Simulation summary

Ba2 Cr3 La3 O15 Ti2 (space group Cmmm); r2SCAN+U; electric field gradient (EFG) Vzz at barium nuclei -2.65 ×10²¹ V/m²; asymmetry parameter of the electric field gradient at Ba 0.66; modulus of the barium nuclear quadrupole coupling e²Qq/h 15.1 MHz; Ba NQR frequency ν_NQR (highest line) 8.08 MHz; electric field gradient (EFG) Vzz at titanium nuclei -0.81 ×10²¹ V/m²; asymmetry parameter of the electric field gradient at Ti 0.87
Ca1 O6 Ru2 (space group P-31m); r²SCAN; largest sphere-integrated spin magnetisation 1.43 μ_B
KCo(SO4)2 (space group C2/m); r2SCAN+U; E_form -1.65 eV per atom
Cs1 O4 Rb1 Re1 (space group I-4); r2SCAN+rVV10; conduction-band effective mass 6.10 m_e
In12 Pt7 Sr2 (space group P-6); r²SCAN; Bader volume averaged over Sr sites 19.6 Å^3; Bader volume averaged over Pt sites 26.4 Å^3; Bader volume averaged over In sites 19.3 Å^3
C12H22Cl2MgN10O6 (space group P-1); r2SCAN+rVV10; hole effective mass at 2 degrees from the crystallographic a direction 1.5 m_e; hole mass 2° off the (010) normal 25 m_e
Cu3 F12 K4 Mg1 (space group Cmmm); r2SCAN+U; V/N 13.0 Å³/atom
As4 Mg1 Zr3 (space group Cmmm); r²SCAN; V/N 20.4 Å³/atom
Cu1 Ga1 Pt2 (space group P4/mmm); r²SCAN; 11 component of the elastic stiffness tensor in Voigt notation 306 GPa; 12 component of the elastic stiffness tensor in Voigt notation 166 GPa; 13 component of the elastic stiffness tensor in Voigt notation 177 GPa; 33 component of the elastic stiffness tensor in Voigt notation 267 GPa; 44 component of the elastic stiffness tensor in Voigt notation 85.5 GPa; 66 component of the elastic stiffness tensor in Voigt notation 114 GPa
Mg2Pd9Te (space group P4/mmm); r²SCAN; interband ε2 at 3 eV 12; interband ε2 at 5 eV 5.0
Rb6ZnCoO5 (space group Cm); r2SCAN+U; minimum cobalt–oxygen bond distance d_min 1.82 Å; minimum zinc–oxygen bond distance d_min 1.88 Å; minimum rubidium–oxygen bond distance d_min 2.69 Å
As2 Mn1 Te4 (space group C2/m); r2SCAN+rVV10; electron effective mass for density of states calculations 0.37 m_e; 300 K effective density of conduction-band states NC 5.6e+18 per cm³; energy difference from the first conduction band to the next with the same spin 0.08 eV; mh* 0.87 m_e; hole density-of-states effective mass 1.6 m_e; NV (300 K) 4.9e+19 per cm³
Cl2 F4 Rb2 Ru1 (space group C2/m), Ru-99 Moessbauer spectrometry; r2SCAN+rVV10; Ru isomer shift relative to Ru metal -0.29 mm/s; Ru quadrupole coupling constant 1.52 mm/s; electric field gradient (EFG) Vzz at ruthenium nuclei 19.7 ×10²¹ V/m²; asymmetry parameter of the electric field gradient at Ru 0.10
Hf1 Rh5 Zn4 (space group P4/mmm); r²SCAN; bulk elastic modulus 191 GPa
Ca1 Ga2 La1 Pd2 (space group P-3m1); r²SCAN; E_form -0.79 eV per atom
PuPtIn (space group P-62m); r²SCAN; number of 5s electrons per indium atom in filled states 1.0; mean energy of the filled indium 5s states measured from the Fermi level -5.90 eV; number of 5p electrons per indium atom in filled states 1.9; mean energy of the filled indium 5p states measured from the Fermi level -2.85 eV
dhcp Gd; r²SCAN; absorption cross section per particle volume (C_abs/V) for a small sphere immersed in water, 400 to 700 nm 19 μm²/μm³; absorption cross section per particle volume (C_abs/V) for a small sphere immersed in water, 700 to 1350 nm 6.0 μm²/μm³
B2 Fe5 Hf2 Mo1 (space group P4/mbm); r²SCAN; number of 2p electrons per boron atom in filled states 2.7; mean energy of the filled boron 2p states measured from the Fermi level -3.95 eV
La5 Te4 Tl1 (space group I4/m); r2SCAN+rVV10; Bader volume averaged over Tl sites 44.5 Å^3; Bader volume averaged over La sites 25.0 Å^3; Bader volume averaged over Te sites 43.0 Å^3
Rb1 S2 Se1 Sn1 (space group P-1); r2SCAN+rVV10; Se 4p-band center vs. VBM (occupied states) -1.62 eV; number of 3p electrons per sulfur atom in filled states 4.6; S 3p-band center vs. VBM (occupied states) -2.48 eV
N1 Ni1 Ti3 (space group Cmcm); r²SCAN; G-modulus 103 GPa; elastic modulus 262 GPa; Poisson's coefficient ν 0.27; D_calc 5.67 g/cm^3; B 192 GPa; elastic anisotropy index Aᵁ 0.11
C15H8N2OS (space group P21); r2SCAN+rVV10 shifted to the HSE06 gap; RI (long-wavelength limit) 1.96; high-frequency dielectric constant ε∞ 3.83; index of refraction n for 589 nm light 2.09; optical birefringence (λ → ∞) 0.532; birefringence Δn at 589 nm 0.657; Abbe's number 6.8
N2 Pa1 Sb1 Th1 (space group I4mm); r²SCAN; calculated minimum direct energy gap 0.47 eV; calculated band gap in the presence of spin-orbit coupling 0.20 eV
C22H28MnN6O10S2 (space group P-1); r2SCAN+rVV10; V/N 9.6 Å³/atom